compound; space group; functional; remark; magnetization M [μB/atom]
cubic Fe1 La1 O6 Sr2; Fm-3m, No. 225; HSE06; not the ground state; 0.30
tetragonal Au1 Cu1 Ni2; P4/mmm, No. 123; PBEsol; -; 0.18